As measured, Pt3V (phase not stated) has an ordered moment of 1 μB (for V, 1.7 K, atomically ordered). Within PBEsol+SOC, Pt3V (space group P63/mmc, hexagonal) (ferromagnetic order) is found to have a density of states within about 0.2 eV of the Fermi energy of 1.125 states/eV per atom, a maximum site-projected spin moment of 0.409 μ_B and a maximum magnitude of the site-projected orbital moment of 0.014 μ_B. Within r2SCAN meta-GGA, BiCeO2Te (space group P21/m, monoclinic) is found to have a density of states within about 0.2 eV of the Fermi energy of 1.431 states/eV per atom, a spin polarization around the Fermi energy of 86.49 % and a maximum site-projected spin moment of 0.725 μ_B. cobalt digermanide (CoGe2) (space group C2/m, monoclinic) ((001) biaxial strain, ε∥ = +3%, ε⊥ = 0) was studied in r2SCAN meta-GGA, where its density of states within about 0.2 eV of the Fermi energy equals 0.525 states/eV per atom, its E_strained − E_unstrained equals 24.00 meV/atom and its mean in-plane stress (negative in compression) equals 8.227 GPa. Within r2SCAN+rVV10, Fe4PtPdNi2 (space group Cmmm) is found to have a density of states within about 0.2 eV of the Fermi energy of 0.618 states/eV per atom, a spin polarization around the Fermi energy of -55.61 %, a shear modulus (VRH average) of 79.00 GPa, a Hill Young's modulus EH of 209.6 GPa, a maximum site-projected spin moment of 3.116 μ_B and a M_orb for the most magnetic atomic species of 0.052 μ_B.